According to RPBE, a lone ruthenium atom on copper (100) carrying 25% of a monolayer of chlorine (remark: the same calculation in r2SCAN+rVV10 missed its lab check on metal adatoms; the added element's arrangement is assumed) has an adsorption energy from the free atom (negative if bound) of -3.720 eV. According to RPBE, a lone Ru adatom on the Zn-alloyed W(110) surface, with Zn in 25% of top-layer sites (remark: the same calculation in r2SCAN+rVV10 missed its lab check on metal adatoms; the added element's arrangement is assumed) has an adsorption energy from the free atom (negative if bound) of -6.056 eV. At the r²SCAN+rVV10 level, a single W adatom on one layer of pseudomorphic Pd on Mo(110) (remark: this method missed its lab check on metal adatoms; the adatom is metastable, as it's lower once it enters or rearranges the surface; the added element's arrangement is assumed) shows an adsorption energy from the free atom (negative if bound) of -4.092 eV. According to RPBE, a single Mo adatom on Ru(0001) with Ge in a quarter of its top layer (remark: the same calculation in r2SCAN+rVV10 missed its lab check on metal adatoms; the added element's arrangement is assumed) has an adsorption energy from the free atom (negative if bound) of -4.263 eV.